Calculated properties

- LuBi3O6 in P21/c: DFT (r2SCAN) mass density 9.72 g/cm^3, E_compound − E_competing phases 59 meV per atom, cohesive energy (E_coh) 4.69 eV atom⁻¹
- NaSc3S4 in No. 186: r2SCAN+rVV10 mass density 3.17 g/cm^3, E_compound − E_competing phases 21 meV per atom, cohesive energy (E_coh) 5.34 eV atom⁻¹, density of states at the Fermi energy 0.33 per eV per atom
- Ca9FeO10 in No. 12: r2SCAN+U mass density 3.57 g/cm^3, E_compound − E_competing phases 22 meV per atom
- Zr6N5 in C2/m: DFT (r2SCAN) mass density 7.08 g/cm^3, E_compound − E_competing phases 6 meV per atom, cohesive energy (E_coh) 7.07 eV atom⁻¹, density of states at the Fermi energy 0.40 per eV per atom
- Ta2Nb4GaAl3 in Amm2: r2SCAN+rVV10 mass density 8.76 g/cm^3, E_compound − E_competing phases 7 meV per atom, cohesive energy (E_coh) 6.14 eV atom⁻¹, density of states at the Fermi energy 0.33 per eV per atom
- Y5Ga2Pb13 in No. 6, nonmagnetic calculation: DFT (r2SCAN) mass density 9.89 g/cm^3, cohesive energy (E_coh) 3.52 eV atom⁻¹, density of states at the Fermi energy 0.542 per eV per atom
- Ti2V3C5 in No. 12: DFT (r2SCAN) mass density 5.48 g/cm^3, E_compound − E_competing phases 39 meV per atom, cohesive energy (E_coh) 6.86 eV atom⁻¹, density of states at the Fermi energy 0.39 per eV per atom
- Li2CuVS4 in P222: DFT (r2SCAN) mass density 2.35 g/cm^3, E_compound − E_competing phases 24 meV per atom, cohesive energy (E_coh) 4.00 eV atom⁻¹
- Ti4CP3 in P-3m1: DFT (r2SCAN) mass density 4.40 g/cm^3, E_compound − E_competing phases 54 meV per atom, cohesive energy (E_coh) 5.74 eV atom⁻¹, density of states at the Fermi energy 0.44 per eV per atom
- Mn2Fe2AsS in No. 63: DFT (r2SCAN) mass density 5.96 g/cm^3, E_compound − E_competing phases 57 meV per atom, cohesive energy (E_coh) 4.07 eV atom⁻¹, density of states at the Fermi energy 0.21 per eV per atom
- CaHfNi2Sb2 in No. 122: DFT (r2SCAN) mass density 8.06 g/cm^3, E_compound − E_competing phases -4 meV per atom, cohesive energy (E_coh) 4.58 eV atom⁻¹
- Ra3SnS in No. 62: DFT (r2SCAN) mass density 5.97 g/cm^3, E_compound − E_competing phases 31 meV per atom, cohesive energy (E_coh) 3.37 eV atom⁻¹
- TlInF6 in No. 31: DFT (r2SCAN) mass density 7.51 g/cm^3, E_compound − E_competing phases 12 meV per atom, cohesive energy (E_coh) 3.61 eV atom⁻¹
- ordered K2AgIn0.25Al0.75As2 in No. 49: r2SCAN+rVV10 mass density 4.23 g/cm^3, E_compound − E_competing phases 16 meV per atom, cohesive energy (E_coh) 2.98 eV atom⁻¹
- CaGa2O4 (monocalcium gallate) in No. 227: DFT (r2SCAN) mass density 4.93 g/cm^3, E_compound − E_competing phases 93 meV per atom, cohesive energy (E_coh) 5.10 eV atom⁻¹
- HfNbBi2 in P4/nmm: r2SCAN+D4 mass density 10.96 g/cm^3, E_compound − E_competing phases -13 meV per atom, density of states at the Fermi energy 0.32 per eV per atom
- Li6Zn2In4Ga8Se12S5 in No. 164: r2SCAN+rVV10 mass density 4.51 g/cm^3, E_compound − E_competing phases 40 meV per atom, cohesive energy (E_coh) 3.45 eV atom⁻¹
- GaS (gallium monosulfide) in No. 58: DFT (r2SCAN) mass density 3.70 g/cm^3, cohesive energy (E_coh) 3.61 eV atom⁻¹ [observed: GaS (P63/mmc): density 3.86 g/cm³ (298 K)]
- BaPtSi3 in I4mm: DFT (r2SCAN) mass density 7.02 g/cm^3, E_compound − E_competing phases 14 meV per atom, cohesive energy (E_coh) 4.99 eV atom⁻¹, density of states at the Fermi energy 0.33 per eV per atom
- rhombohedral BiAlO3: DFT (r2SCAN) mass density 8.47 g/cm^3, E_compound − E_competing phases 53 meV per atom, cohesive energy (E_coh) 5.14 eV atom⁻¹ [observed: density 8.201 g/cm³ (perovskite, from unit-cell volume)]
- Re3IrSi4 in R3: DFT (r2SCAN) mass density 13.22 g/cm^3, E_compound − E_competing phases 68 meV per atom, cohesive energy (E_coh) 6.43 eV atom⁻¹, density of states at the Fermi energy 0.43 per eV per atom
- MgAg2Sn in Fm-3m: DFT (r2SCAN) mass density 7.65 g/cm^3, E_compound − E_competing phases 93 meV per atom, cohesive energy (E_coh) 2.71 eV atom⁻¹, density of states at the Fermi energy 0.31 per eV per atom
- CsMnBi in No. 129: r2SCAN+rVV10 mass density 6.25 g/cm^3, E_compound − E_competing phases -35 meV per atom, cohesive energy (E_coh) 2.66 eV atom⁻¹
- MgCdAs4 in F222: r2SCAN+rVV10 mass density 4.95 g/cm^3, E_compound − E_competing phases 27 meV per atom, cohesive energy (E_coh) 2.83 eV atom⁻¹
- LiMgMn2GeAs in No. 99: DFT-PBEsol mass density 5.29 g/cm^3, E_compound − E_competing phases 125 meV per atom, density of states at the Fermi energy 0.32 per eV per atom
- Cu3Ag in No. 129: DFT (r2SCAN) mass density 9.59 g/cm^3, E_compound − E_competing phases 57 meV per atom, cohesive energy (E_coh) 3.58 eV atom⁻¹, density of states at the Fermi energy 0.29 per eV per atom
- In2Sb2Te5 in No. 164: r2SCAN+rVV10 mass density 5.95 g/cm^3, E_compound − E_competing phases 16 meV per atom, cohesive energy (E_coh) 2.84 eV atom⁻¹
- Th3N4 (trithorium tetranitride) in No. 220: DFT (r2SCAN) mass density 11.20 g/cm^3, E_compound − E_competing phases 107 meV per atom, cohesive energy (E_coh) 7.02 eV atom⁻¹ [observed: Th3N4 (hexagonal, R-3m): density 10.55 g/cm³ (X-ray)]
- RbKBaYSe3I in No. 11: DFT (r2SCAN) mass density 4.22 g/cm^3, E_compound − E_competing phases 82 meV per atom, cohesive energy (E_coh) 4.05 eV atom⁻¹
- As2O2S in No. 14: r2SCAN+rVV10 mass density 3.74 g/cm^3, E_compound − E_competing phases 85 meV per atom, cohesive energy (E_coh) 3.82 eV atom⁻¹
- PbGa2Te4 in No. 97: r2SCAN+rVV10 mass density 6.44 g/cm^3, E_compound − E_competing phases 38 meV per atom, cohesive energy (E_coh) 3.12 eV atom⁻¹
- Sc2CSb in No. 166: DFT (r2SCAN) mass density 5.14 g/cm^3, E_compound − E_competing phases 18 meV per atom, cohesive energy (E_coh) 5.41 eV atom⁻¹, density of states at the Fermi energy 0.27 per eV per atom